Computed values

CoAgAl₂ (P4/mmm, #123), neutral Co_Ag, 32-site supercell, all Δμ = 0 relative to the elemental phases
functional: SevenNet-l3i5 (machine-learned potential)
formation energy: 0.10 eV

CdZnTe2 (R3m), neutral Cd-on-Te antisite (next to 3 Cd and 1 Zn), 28-atom cell, from the pure elements
functional: PBEsol+D3(BJ)
remark: doubtful: it includes the strain energy of another functional's geometry
formation energy: 3.50 eV

ordered Ta₀.₈Nb₀.₂C (R3̄m, #166), neutral V_Nb, 40-site supercell, all Δμ = 0 relative to the elemental phases
functional: PET-OMAD-S (machine-learned potential)
formation energy: 4.50 eV

YScSi2O7 (C2), neutral O interstitial, 33-atom cell, from the pure elements
functional: SevenNet-0 (machine-learned potential)
formation energy: 1.82 eV